gas-phase reaction Bi(iBu)3 → Bi(iBu)2 + iBu by CCSD(T)//PBE0-D3(BJ) (remark: not checked against measurements) -> bond strength as the dissociation enthalpy at T = 298 K 209.8 kJ mol⁻¹
gas-phase reaction In(Me-amd)3 → In(Me-amd)2 + Me-amd, Me-amd: N,N'-dimethylacetamidinato by ωB97M(2)//PBE0-D3(BJ) (remark: not checked against measurements) -> bond strength as the dissociation enthalpy at T = 298 K 332.9 kJ mol⁻¹
gas-phase reaction Pb(OEt)2 → Pb(OEt) + OEt by ωB97M(2)//PBE0-D3(BJ) (remark: not checked against measurements) -> bond strength as the dissociation enthalpy at T = 298 K 278.6 kJ mol⁻¹
gas-phase reaction RuO3 → RuO2 + O by ωB97M(2)//PBE0-D3(BJ) (remark: not checked against measurements) -> bond strength as the dissociation enthalpy at T = 298 K 447.0 kJ mol⁻¹
gas-phase reaction PMe2(NEtMe) → PMe2 + NEtMe by ωB97M-V//PBE0-D3(BJ) (remark: not checked against measurements) -> bond strength as the dissociation enthalpy at T = 298 K 293.3 kJ mol⁻¹, free energy change ΔG for the reaction at 298 K, 1 bar 235 kJ mol⁻¹, free energy change ΔG for the reaction at 500 K, 1 bar 195 kJ mol⁻¹, free energy change ΔG for the reaction at 700 K, 1 bar 156 kJ mol⁻¹
gas-phase reaction Pt(CO)3(py) → Pt(CO)3 + pyridine, py: pyridine by r2SCAN-D4//PBE0-D3(BJ) (remark: not checked against measurements) -> bond strength as the dissociation enthalpy at T = 298 K 32.8 kJ mol⁻¹
the gas-phase reaction Ti(NEt2)(OMe)3 → Ti(NEt2)(OMe)2 + OMe by CCSD(T)//PBE0-D3(BJ) (remark: not checked against measurements) -> bond strength as the dissociation enthalpy at T = 298 K 411.1 kJ mol⁻¹
gas-phase reaction Se(iPr)2 → Se(iPr) + iPr by ωB97M(2)//PBE0-D3(BJ) -> bond strength as the dissociation enthalpy at T = 298 K 272.5 kJ mol⁻¹
the gas-phase reaction SnMe3(OCH2CF3) → SnMe3 + OCH2CF3 by ωB97M-V//PBE0-D3(BJ) (remark: not checked against measurements) -> bond strength as the dissociation enthalpy at T = 298 K 364.6 kJ mol⁻¹, free energy change ΔG for the reaction at 298 K, 1 bar 310 kJ mol⁻¹, free energy change ΔG for the reaction at 500 K, 1 bar 270 kJ mol⁻¹, free energy change ΔG for the reaction at 700 K, 1 bar 230 kJ mol⁻¹
gas-phase reaction MgClBr → MgCl + Br by PBE0-D3(BJ) (remark: not checked against measurements) -> bond strength as the dissociation enthalpy at T = 298 K 388.9 kJ mol⁻¹, entropy change of the reaction at 298 K and 1 bar 122 J/(mol K)
the gas-phase reaction Rh(MeCp)(C4H6) → Rh(MeCp) + butadiene, C4H6: butadiene by r2SCAN-D4//PBE0-D3(BJ) (remark: not checked against measurements) -> bond strength as the dissociation enthalpy at T = 298 K 350.1 kJ mol⁻¹
the gas-phase reaction Ga(nacnac)3 → Ga(nacnac)2 + nacnac, nacnac: N,N'-dimethyl-2,4-pentanediiminato by r2SCAN-D4//PBE0-D3(BJ) (remark: not checked against measurements; the program warned about an electronic state) -> bond strength as the dissociation enthalpy at T = 298 K 256.4 kJ mol⁻¹
gas-phase reaction NiCl2(cod) → NiCl2 + cod, cod: 1,5-cyclooctadiene by PBE0-D3(BJ) (remark: not checked against measurements; a ground state's spin is unsure) -> bond strength as the dissociation enthalpy at T = 298 K 120.2 kJ mol⁻¹, entropy change of the reaction at 298 K and 1 bar 170 J/(mol K)
gas-phase reaction TiCp2(NH2)2 → TiCp2(NH2) + NH2 by CCSD(T)//PBE0-D3(BJ) (remark: not checked against measurements) -> bond strength as the dissociation enthalpy at T = 298 K 235.8 kJ mol⁻¹
gas-phase reaction ZrCl(OiPr)3 → Zr(OiPr)3 + Cl by ωB97M(2)//PBE0-D3(BJ) (remark: not checked against measurements) -> bond strength as the dissociation enthalpy at T = 298 K 505.7 kJ mol⁻¹
gas-phase reaction Ge(NH2)(NMe2)3 → Ge(NMe2)3 + NH2 by CCSD(T)//PBE0-D3(BJ) (remark: not checked against measurements) -> bond strength as the dissociation enthalpy at T = 298 K 363.7 kJ mol⁻¹
gas-phase reaction TaMeCl4 → TaMeCl3 + Cl by ωB97M-V//PBE0-D3(BJ) -> bond strength as the dissociation enthalpy at T = 298 K 365.1 kJ mol⁻¹, free energy change ΔG for the reaction at 298 K, 1 bar 321 kJ mol⁻¹, free energy change ΔG for the reaction at 500 K, 1 bar 290 kJ mol⁻¹, free energy change ΔG for the reaction at 700 K, 1 bar 260 kJ mol⁻¹
gas-phase reaction SeH(OSiMe3) → SeH + OSiMe3 by r2SCAN-D4//PBE0-D3(BJ) (remark: not checked against measurements) -> bond strength as the dissociation enthalpy at T = 298 K 245.4 kJ mol⁻¹
gas-phase reaction Ru(C6H6)(C4H6) → Ru(C4H6) + C6H6, C4H6: butadiene by PBE0-D3(BJ) (remark: not checked against measurements) -> bond strength as the dissociation enthalpy at T = 298 K 295.8 kJ mol⁻¹, entropy change of the reaction at 298 K and 1 bar 175 J/(mol K)
the gas-phase reaction SiCl3(NHMe) → SiCl3 + NHMe by r2SCAN-D4//PBE0-D3(BJ) (remark: not checked against measurements) -> bond strength as the dissociation enthalpy at T = 298 K 397.5 kJ mol⁻¹
gas-phase reaction AlMe2(OEt) → AlMe(OEt) + Me by r2SCAN-D4//PBE0-D3(BJ) (remark: not checked against measurements) -> bond strength as the dissociation enthalpy at T = 298 K 318.6 kJ mol⁻¹
the gas-phase reaction WCl3(NH2)3 → WCl2(NH2)3 + Cl by CCSD(T)//PBE0-D3(BJ) -> bond strength as the dissociation enthalpy at T = 298 K 231.7 kJ mol⁻¹
gas-phase reaction Sb(iPr)3 → Sb(iPr)2 + iPr by ωB97M(2)//PBE0-D3(BJ) -> bond strength as the dissociation enthalpy at T = 298 K 227.4 kJ mol⁻¹
gas-phase reaction PdI → Pd + I by ωB97M(2)//PBE0-D3(BJ) (remark: not checked against measurements) -> bond strength as the dissociation enthalpy at T = 298 K 190.1 kJ mol⁻¹